First-principles data

PBEsol run on BaPdBiO6 (space group P312, #149) finished: c33 = 91.41 GPa, c44 = 31.52 GPa, ν_VRH = 0.345, polycrystalline longitudinal sound velocity = 4.409 km s⁻¹, polycrystalline transverse sound velocity = 2.146 km s⁻¹, θ_D^el = 284.6 K
PBEsol run on AcGaF6 (space group R-3m, #166) finished: c33 = 224.0 GPa, c44 = 32.28 GPa, ν_VRH = 0.331, polycrystalline longitudinal sound velocity = 4.928 km s⁻¹, polycrystalline transverse sound velocity = 2.478 km s⁻¹, θ_D^el = 355.0 K
HSE06 run on NbNi2Si2 (space group I4/mmm, #139) finished: c33 = 341.5 GPa, c44 = 99.58 GPa, ν_VRH = 0.303, polycrystalline longitudinal sound velocity = 6.978 km s⁻¹, polycrystalline transverse sound velocity = 3.707 km s⁻¹, θ_D^el = 529.2 K
PBEsol run on Ca2RhNiGe2 (space group P-4m2, #115) finished: c33 = 73.98 GPa, c44 = 38.47 GPa, Drude plasma energy ħω_p averaged over directions = 3.619 eV, ħω_p,ab = 3.764 eV, free-carrier plasma energy in the c direction = 3.307 eV, bulk resistivity × MFP, directional mean = 13.07 10⁻¹⁶ Ω m²
PBEsol run on W2VSi2 (space group P4/mbm) finished: c33 = 321.8 GPa, c44 = 158.7 GPa, ν_VRH = 0.314, polycrystalline longitudinal sound velocity = 5.756 km s⁻¹, polycrystalline transverse sound velocity = 2.995 km s⁻¹, θ_D^el = 416.2 K
r²SCAN run on YCuGe (space group P63mc) (remark: doubtful) finished: c33 = 114.5 GPa, c44 = 59.47 GPa, ν_VRH = 0.240, polycrystalline longitudinal sound velocity = 5.216 km s⁻¹, polycrystalline transverse sound velocity = 3.052 km s⁻¹, θ_D^el = 376.8 K
r²SCAN run on YSc4 (space group I4/mmm, #139) finished: c33 = 54.35 GPa, c44 = 29.82 GPa, ν_VRH = 0.349, polycrystalline longitudinal sound velocity = 4.578 km s⁻¹, polycrystalline transverse sound velocity = 2.206 km s⁻¹, θ_D^el = 247.4 K
PBEsol run on ordered Hf2In0.5Al0.5 (space group P-6m2, #187) finished: c33 = 223.6 GPa, c44 = 56.47 GPa, Drude plasma energy ħω_p averaged over directions = 3.840 eV, ħω_p,ab = 3.347 eV, free-carrier plasma energy in the c direction = 4.671 eV, bulk resistivity × MFP, directional mean = 11.93 10⁻¹⁶ Ω m²